| crystal | symmetry | case | method | remark | net magnetic moment μ [μ_B/atom] | measured |
|---|---|---|---|---|---|---|
| rhombohedral ZrNiF₆ | R3̄ | - | DFT (PBEsol) | - | 0.25 | - |
| cubic AuTi₃N | Pm3̄m | - | r2SCAN+D3(BJ)-ATM | - | 0.21 | - |
| tetragonal Au₂Ti | I4/mmm | - | HSE06 hybrid DFT | - | 0.27 | - |
| cubic Co₃Hf | Pm3̄m | - | DFT (PBEsol) | - | 0.66 | Co3Hf (C15, Fd-3m): saturation moment per atom 0.09 μB |
| gamma′-Ni3Al | Pm-3m | - | DFT (PBEsol) | - | 0.17 | saturation moment per atom 0.0575 μB (L12) |
| tetragonal MoCs₂F₅ | P4/mmm | -1.5% equibiaxial strain in (001) | r2SCAN meta-GGA | not the ground state | 0.38 | - |
| La4CoIr3Ge4 | I-42m | - | DFT (PBEsol) | - | 0.05 | - |
| rhombohedral ZnCo₄Nb₃ | R3̄m | - | HSE06 hybrid DFT | - | 0.67 | - |
| corundum-type V₂O₃ | - | +2.4% [0001] uniaxial strain | r2SCAN meta-GGA | - | 0.80 | - |
| orthorhombic GaAlFe₆Ge₄ | Immm | - | r2SCAN meta-GGA | - | 1.00 | - |
| orthorhombic PbSnRh₄Fe₂ | Cmmm | - | r2SCAN meta-GGA | - | 1.03 | - |
| tetragonal Au₄Cr | I4/m | - | WC | not the ground state | 0.75 | - |
| rhombohedral PtCoF₆ | R3̄ | -1.6% equibiaxial strain in (101̄0) | r2SCAN+rVV10 | - | 0.38 | - |
| AuRh | P-6m2 | on the lattice of IrRh | r2SCAN meta-GGA | - | 0.37 | - |
| rhombohedral NiSiO₃ | R3̄ | -2.25% [0001] uniaxial strain | DFT (PBEsol) | - | 0.40 | - |
| tetragonal Mn₂Sr₂OTe₂F₂ | I4/mmm | -0.5% [110] uniaxial strain | LDA+U | - | 0.00 | - |